DD-PBE0 on HSE06 geometries run on disilicon dinitride oxide (space group No. 36), boron-fluorine pair (B_Si–F_O), charge -1, spin 1/2, about C1 symmetry, nucleus: N with 3 Si at 1.70 to 1.80 Å, 1.8 Å from the atom with the most spin (remark: this charge is never the stable one) finished: isotropic hyperfine parameter A_iso of ¹⁴N = 5.96 MHz, axial part b of the ¹⁴N hyperfine interaction (A∥ = a_iso + 2b) = 0.73 MHz, ¹⁴N nuclear quadrupole coupling constant = -2.38 MHz, Voronoi atomic spin population ρ = 0.015 electrons
r2SCAN on HSE06 geometries run on beta-trisilicon tetranitride, substitutional mercury impurity at the silicon site, charge -3, spin 1/2, about Cs symmetry, nucleus: N with 3 Si at 1.74 to 1.76 Å, 3.15 Å from the atom with the most spin (remark: this charge is never the stable one; in a test radical the isotropic part was over 25% off the all-electron value) finished: isotropic hyperfine parameter A_iso of ¹⁴N = 6.90 MHz, axial part b of the ¹⁴N hyperfine interaction (A∥ = a_iso + 2b) = 2.15 MHz
r2SCAN on HSE06 geometries run on 2H-aluminium nitride, hafnium-magnesium pair (Hf_Al–Mg_Al), charge -1, spin 1/2, about Cs symmetry, nucleus: N with 4 Al at 1.87 to 1.91 Å, 3.66 Å from the atom with the most spin, mean of 2 alike (remark: in a test radical the isotropic part was over 25% off the all-electron value) finished: isotropic hyperfine parameter A_iso of ¹⁴N = 16.7 MHz, axial part b of the ¹⁴N hyperfine interaction (A∥ = a_iso + 2b) = 1.08 MHz
r2SCAN on HSE06 geometries run on BN (space group F-43m), Mg on B's site next to interstitial H, charge +1, spin 1/2, about Cs symmetry, nucleus: N with 4 B at 1.55 to 1.57 Å, 2.36 Å from the atom with the most spin (remark: probably depends on the cell's size; in a test radical the isotropic part was over 25% off the all-electron value) finished: isotropic hyperfine parameter A_iso of ¹⁴N = 4.20 MHz, axial part b of the ¹⁴N hyperfine interaction (A∥ = a_iso + 2b) = 3.02 MHz